Compound  Symmetry  Method  Energy of mixing from InP and InSb in the F-43m structure [meV/atom]
ordered InSb$_{0.75}$P$_{0.25}$  P$\bar{4}$3m  SCAN  38.15
In2SbP  P-4m2  SCAN  57.58